Computed values

Within SCAN, the Ca-Hf-Ni compound CaHfNi2 (P4/mmm) (remark: doubtful: it includes the strain energy of another functional's geometry) is found to have a heat of formation of -0.32 eV atom⁻¹.
Within r2SCAN+D3(BJ), In2O8SnTe(010) surface (Cmmm) (3.5 Å film) is found to have a conduction band minimum below the vacuum level of 5.33 eV.
InSbTe2S (Cm) was studied in r2SCAN+D3(BJ)-ATM (remark: doubtful: the cell and its end members may not have kept one structure), where its mixing energy relative to InSbS3 and InSbTe3 in the P3m1 structure equals 35.19 meV per atom.
Within PBEsol, the (11-20) surface of corundum-type V2O3 (R-3c) (7.2 Å film) (remark: doubtful) is found to have a specific surface energy of 1.47 J/m2.
The (001) surface of Pb4CdS5 (I4/m) (11.7 Å film) was studied in PBEsol, where its specific surface energy equals 0.21 J/m2.
the Ba-Bi compound BaBi2 (I4_1/amd) was studied in SOGGA, where its volume per atom equals 34.5 Å³ per atom.
A neutral hafnium-on-titanium antisite defect (Hf(Ti)) in Hf2Ti2VN5 (hafnium titanium vanadium nitride) (R-3m) (40-atom cell) was studied in r2SCAN, where its density of electronic states g(E) within roughly 0.4 eV on either side of the Fermi level equals 0.405 states/eV per atom.
Nickel on the iron site (Ni(Fe)) in Fe-Co-Al compound Fe2Co2Al7 (C2/m) (1 in 6) was studied in r2SCAN, where its density of electronic states g(E) within roughly 0.4 eV on either side of the Fermi level equals 0.387 states/eV per atom, its spin polarization near the Fermi level equals -21.21 %, its total magnetization of the cell equals 11.06 μ_B and its maximum atom-resolved spin moment equals 1.956 μ_B.
Within PBEsol, the (100) surface of BaAu2GaAl (P4/nmm) (9.2 Å film) is found to have a WF of 3.57 eV.
Within HSE06, InCuGa2O4 (indium copper gallium oxide) (C2/m) is found to have a density of electronic states g(E) within roughly 0.4 eV on either side of the Fermi level of 0.052 states/eV per atom.
Phosphorus on the sulfur site (P(S)) in Ga2SSeTe (Cm) (1 in 6) was studied in r2SCAN, where its unit cell dimension a equals 12.89 angstrom, its cell parameter along the b axis equals 3.878 angstrom, its c lattice constant equals 5.831 angstrom, its avg. dopant–NN distance (3 neighbors) equals 2.325 angstrom and its volumetric strain based on volume per atom equals -0.432 %.
Within r2SCAN+rVV10, a neutral germanium-on-iridium antisite defect (Ge(Ir)) (site 1 of 3) in La2Ir4ZnGe3 (lanthanum iridium zinc germanide) (P-4m2) (30-atom cell) is found to have a density of electronic states g(E) within roughly 0.4 eV on either side of the Fermi level of 0.533 states/eV per atom.
Within r2SCAN, a neutral Sn vacancy (next to 4 Sn) in Sn3Si5 (P3m1) (32-atom cell) is found to have an average outward breathing displacement of the defect's nearest neighbours of -0.507 angstrom and a displacement d_max of the most displaced host atom of 0.550 angstrom.
A neutral B vacancy in Ti3B2 (P4/mbm) (30-atom cell, B-rich) was studied in r2SCAN+rVV10, where its E_f equals 2.99 eV.
A sheet of CdMn2Br6 (C2/m) (2 layers) was studied in rev-vdW-DF2, where its maximum atom-resolved spin moment equals 4.405 μ_B.
Within HSE06, tungsten on the silicon site (W(Si)) in Hf5Si3 (hafnium silicide) (P6_3/mcm) (1 in 12) is found to have a density of electronic states g(E) within roughly 0.4 eV on either side of the Fermi level of 0.420 states/eV per atom.
Copper on the cadmium site (Cu(Cd)) in Pb2CdSnSe4 (lead cadmium tin selenide) (P2/m) (1 in 4) was studied in SCAN+rVV10 (remark: doubtful: it includes the strain energy of another functional's geometry), where its substitution energy E_sub equals 1.09 eV.
A neutral zirconium-on-cobalt antisite defect (Zr(Co)) (site 4 of 4) in Zr-Nb-Co compound Zr3NbCo8 (Cm) (36-atom cell) was studied in r2SCAN, where its density of electronic states g(E) within roughly 0.4 eV on either side of the Fermi level equals 1.166 states/eV per atom.
A (100) slab of Mn-Fe-Co compound MnFe3Co (Imm2) (4.8 Å film) was studied in HSE06 (remark: doubtful: the cells may differ in a second way, such as a distortion that only some of them made, so their differences needn't come from the stated change), where its density of electronic states g(E) within roughly 0.2 eV on either side of the Fermi level equals 0.231 states/eV per atom, its spin polarization near the Fermi level equals -13.08 % and its maximum atom-resolved spin moment equals 4.040 μ_B.
A (001) slab of MnNiGe (manganese nickel germanide) (Pnma) (10.5 Å film) was studied in r2SCAN, where its net spin moment equals 1.23 μB/atom.
A two-dimensional crystal of Hf4S4SeTe3 was studied in PBEsol, where its conduction band minimum below the vacuum level equals 4.93 eV.
Within PBEsol, a (001) slab of NbGe (niobium germanide) (about 10 Å thick, with Ti for the outermost Nb) is found to have a WF of 4.03 eV.
Within optPBE-vdW, the Ca-Pt-In compound CaPtIn6 (P4/mmm) is found to have a calculated energy gap of 0.00 eV.
the Ru-Co-Rh-Al compound RuCo2Rh3Al6 (Pmm2) was studied in SCAN, where its density of electronic states g(E) within roughly 0.4 eV on either side of the Fermi level equals 0.250 states/eV per atom.
Lead on the aluminum site (Pb(Al)) in Cu-Al compound Cu4Al (P2_13) (25% Pb) was studied in LDA, where its density of electronic states g(E) within roughly 0.4 eV on either side of the Fermi level equals 0.233 states/eV per atom.
BrEu2P(11-20) surface (R-3m) (8.4 Å film) was studied in HSE06 (remark: doubtful), where its conduction band minimum below the vacuum level equals 2.41 eV.
The (001) surface of FeCo3Ge (Cmcm) (4.0 Å film) was studied in PBEsol (remark: doubtful), where its spin polarization near the Fermi level equals -48.95 %.
Within r2SCAN, a neutral barium monovacancy (V(Ba)) (next to 2 Ag and 1 Au) in Ba-Au-Ag compound Ba8AuAg3 (R-3m) (24-atom cell) is found to have an average outward breathing displacement of the defect's nearest neighbours of -0.114 angstrom and a displacement d_max of the most displaced host atom of 0.242 angstrom.
CN4Sc5(001) surface (I4/m) (6.7 Å film) was studied in TM (remark: doubtful: it includes the strain energy of another functional's geometry), where its specific surface energy equals 1.52 J/m2.
the Pd-Zn-Al compound Pd5Zn4Al (P4/mmm) was studied in PBEsol, where its volume per atom equals 13.8 Å³ per atom.
Within LDA, a (110) slab of Y-Ru-Ni compound Y3Ru2Ni (P4/mmm) (9.5 Å film) (remark: doubtful: it includes the strain energy of another functional's geometry) is found to have a specific surface energy of 1.73 J/m2.
AlAs2B(100) surface (P-4m2) (12.8 Å film) was studied in r2SCAN, where its conduction band minimum below the vacuum level equals 4.62 eV.